Formula & Space group & Method & Calculated least direct gap [eV] & Calculated band gap with spin-orbit coupling [eV] & Density [g/cm³] & Energy above competing phases [meV/atom] \\
\hline
Hf$_{5}$K$_{4}$O$_{12}$ & No. 164 & HSE & 4.79 & 4.79 & 6.82 & -15 \\